[r2SCAN] CdHgZn2Se4 (P1), neutral Cd-on-Hg antisite, 32-atom cell: mean outward relaxation of the nearest neighbours around the defect = -0.018 Å, displacement d_max of the most displaced host atom = 0.037 Å
[r2SCAN] SrHfO3 (strontium hafnate) (R-3c, rhombohedral), neutral Hf_Sr, 40-atom cell: mean outward relaxation of the nearest neighbours around the defect = -0.450 Å, displacement d_max of the most displaced host atom = 0.450 Å